Calculated properties

At the r2SCAN level, PtRhF6 (P-1) shows a volume of 12.4 Å³/atom.
According to r2SCAN, intermetallic Mg$_{8}$Pd$_{2}$In (C2/m, No. 12) has an elastic constant (C44) of 39.0 GPa, an elastic constant (C55) of 16.2 GPa, an elastic constant (C66) of 35.2 GPa, an elastic constant (C15) of -5.3 GPa, an elastic constant (C25) of 5.9 GPa and an elastic constant (C35) of -0.4 GPa.
At the r2SCAN level, the cesium sodium mercury fluoride CsNaHg$_{2}$F$_{8}$ (P-1, No. 2) shows a nearest neighbours (Hg–F) of 2.04 Å, a nearest neighbours (Na–F) of 2.39 Å and a nearest neighbours (Cs–F) of 2.90 Å.
According to r2SCAN+rVV10, C16H40CuN14 (I4/m) has a magnetisation of 0.019 T.
According to r2SCAN+U, RbSrMoF6 (Imma) has an electron mass (along a) of 0.60 m_e, an electron mass (along c) of 2.8 m_e and an electron mass (along b) of 4.5 m_e.
At the r2SCAN level, intermetallic MgRhIn (P4$_{2}$/mmc, No. 131) shows an interband ε2 (3 eV) of 6.6 and an interband ε2 (5 eV) of 5.4.
According to r2SCAN shifted to the HSE06 gap, the barium protactinium oxide Ba$_{2}$Pa$_{2}$O$_{7}$ (Imma, No. 74) has an onset of direct absorption at 1 per μm of 5.39 eV, a computed onset above band gap of 0.58 eV, an onset of direct absorption at 10 per μm of 6.02 eV, a direct absorption at 589 nm of 0.00 per μm and an efficiency of an ideal solar cell 0.5 μm thick by direct absorption of 0.0 %.
According to r2SCAN, intermetallic Y$_{4}$Ag$_{3}$In$_{2}$ (C2/m, No. 12) has a plasma frequency of 2.62 eV, a rms Fermi velocity of 3.25 ×10⁵ m/s, a resistivity times mean free path of 25.7 ×10⁻¹⁶ Ω m², a lowest plasma frequency of 2.25 eV, a highest plasma frequency of 3.02 eV and a resistivity times mean free path along best axis of 20.3 ×10⁻¹⁶ Ω m².
At the r2SCAN+rVV10 level, GaAl2Te3 (C2/m) shows a hole mass (along a) of 0.44 m_e, a hole mass (along b) of 1.2 m_e and a hole mass (normal to the ab plane) of 2.6 m_e.
At the HSE06 level, C$_{7}$H$_{7}$Cl$_{2}$N (P2$_{1}$/c, No. 14) shows a computed least direct gap of 5.11 eV and a computed band gap with spin-orbit coupling of 5.06 eV.
At the r2SCAN+rVV10 level, the thallium promethium selenide Tl$_{3}$PmSe$_{3}$ (P2$_{1}$/m, No. 11) shows an electron density of states mass of 0.55 m_e, an effective density of conduction states at 300 K of 1e+19 per cm³, a distance to the next conduction band of 0.00 eV, a hole mass of 0.50 m_e, a hole density of states mass of 1.1 m_e and an effective density of valence states at 300 K of 2.8e+19 per cm³.
According to r2SCAN+rVV10, Na2CaPbBr6 (R3) has a mean Bader charge (Na) of 0.87 e, a mean Bader charge (Ca) of 1.57 e, a mean Bader charge (Pb) of 1.23 e and a mean Bader charge (Br) of -0.76 e.
According to r2SCAN, intermetallic Fe$_{5}$Co$_{4}$ (I4/mmm, No. 139) has an electrons per atom (filled shells, Fe 3d) of 6.7, a band centre from the Fermi level (filled shells, Fe 3d) of -3.03 eV, an electrons per atom (filled shells, Co 3d) of 7.7 and a band centre from the Fermi level (filled shells, Co 3d) of -2.99 eV.
According to r2SCAN+U shifted to the HSE06 gap, the calcium magnesium vanadium oxide CaMg$_{14}$VO$_{16}$ (Pmmm, No. 47) has a refractive index at long wavelengths of 1.75, an electronic permittivity of 3.06, a refractive index at 589 nm of 1.77, a birefringence at long wavelengths of 0.015, a birefringence at 589 nm of 0.018 and a Abbe number of 52.
At the r2SCAN+rVV10 level, MgCdTe2 (P3m1) shows an electron density of states mass of 0.15 m_e, an effective density of conduction states at 300 K of 1.4e+18 per cm³, a distance to the next conduction band of 1.08 eV, a hole mass of 0.95 m_e, a hole density of states mass of 1.6 m_e and an effective density of valence states at 300 K of 5e+19 per cm³.
According to r2SCAN, double perovskite Sr$_{2}$YOsO$_{6}$ has a sizes of spin moments (with spin-orbit coupling, Os) of 1.33 μB.
According to r2SCAN, BaCa2LaCu (P4/mmm) has a unscreened plasma energy of free electrons of 2.41 eV, a least unscreened plasma energy over polarisations of 2.20 eV, a lowest plasmon of 8.99 eV, a plasmonic quality −ε1/ε2 at 633 nm of 0.66, a sunlight absorbed by an opaque piece of 40 % and a daylight through a 10 nm film of 42 %.
At the r2SCAN+rVV10 level, the niobium sulfide Nb$_{5}$S$_{2}$ (I4/mmm, No. 139) shows an interband ε2 (0.5 eV) of 89, an interband ε2 (0.75 eV) of 60, an interband ε2 (1 eV) of 39, an interband ε2 (1.25 eV) of 37, an interband ε2 (1.5 eV) of 34 and an interband ε2 (2 eV) of 22.
At the r2SCAN level, VSn2 (Fddd) shows a field gradient Vzz (V) of -3.56 ×10²¹ V/m², a field gradient's asymmetry (V) of 0.10, a quadrupole coupling size (V) of 4.47 MHz and a highest NQR line (V) of 0.957 MHz.
At the r2SCAN+rVV10 level, Rb2Zn2Te2S (C2/m) shows a hole mass (along b) of 0.27 m_e, a hole mass (at 4° from c) of 3.5 m_e and a hole mass (at 4° from the normal to the bc plane) of 4.0 m_e.
According to r2SCAN, the magnesium nickel iridium carbide MgNi$_{2}$IrC (P4/mmm, No. 123) has an interband ε2 (3 eV) of 9.4 and an interband ε2 (5 eV) of 6.2.
At the r2SCAN level, Ba3MoO6 (R-3) shows an electron effective mass of 1.50 m_e.
According to r2SCAN, Pd3Cu (Imm2) has an absorption of a small sphere in water (400 to 700 nm) of 17 μm²/μm³ and an absorption of a small sphere in water (700 to 1350 nm) of 4.2 μm²/μm³.
According to r2SCAN+rVV10, the vanadium telluride V$_{5}$Te$_{8}$ (C2/m, No. 12) has a mean Bader basin volume (V) of 11.8 Å³ and a mean Bader basin volume (Te) of 32.9 Å³.